With HISS+SOC, we obtain for BeZnGe2N4 (space group I-4) a computed band gap of 4.7 eV.
Calculations on CdI2-type hafnium diselenide (+0.8% [11̄00] uniaxial strain) with r2SCAN+D3(BJ) (remark: without LO-TO splitting) yield a highest-frequency Γ mode without LO–TO splitting of 220 cm^-1.
With PBEsol, we obtain for Cd₅Pt (space group P6̄m2) a N(E) within ~0.2 eV of EF of 0.327 states/eV per atom, a free-carrier plasma energy averaged over all directions of 6.490 eV, an intraband plasma energy for polarisation parallel to the basal plane of 6.078 eV, a c-axis Drude plasma frequency of 7.245 eV, a direction-averaged ρλ of 12.29 10⁻¹⁶ Ω m² and an ab-plane ρ × λ of 12.28 10⁻¹⁶ Ω m².
With HSE06, we obtain for Ni2Cl5F3 (space group Cm) (remark: not the ground state; doubtful) a softest optical mode frequency at q = 0 (negative if unstable) of -83.74 cm^-1.
With MACE-MPA-0 (machine-learned potential), we obtain for Sn₂NiAuPd (space group P3m1) (biaxially strained by +0.5% in the (101̄0) plane) a strain energy per atom of 0.320 meV per atom and a mean in-plane stress σ∥ (positive = tensile) of 0.549 GPa.
With PBEsol, we obtain for LaAcCs₂Se₄ (space group P2/m) a softest optical mode frequency at q = 0 (negative if unstable) of 42.13 cm^-1, a relative permittivity εr (electronic contribution, averaged over directions) of 5.272 and a n_avg (long-wavelength limit, mean over directions) of 2.296.
Calculations on Cu₃AgO₂ (space group P2) (lattice fixed to that of InCu₃O₂) with r2SCAN yield a computed band gap of 0.5 eV.
With AFQMC, we obtain for AuNa₂H₅ (space group I4mm) a cohesive energy Ec of 2.305 eV per atom.
Calculations on InGaAs2 (space group R-3m) with r2SCAN yield a ρ_calc of 5.331 g/cc, an average distance from each atom to its closest neighbor of 2.509 Å, an a-axis length of 4.163 Å, a cell length c of 41.63 Å and a mean As NN distance of 2.440 Å.
Calculations on AuPtCa₂N (space group P4/mmm) with r2SCAN+rVV10 yield a cell volume per atom of 19 A^3/atom.
Calculations on Ag₄LuLa₃O₄ (space group I4mm) with HSE06 yield a computed band gap of 0.0 eV.
With r2SCAN, we obtain for Sc2ZnIn (space group Fm-3m) (remark: without LO-TO splitting) a highest-frequency Γ mode without LO–TO splitting of 215 cm^-1.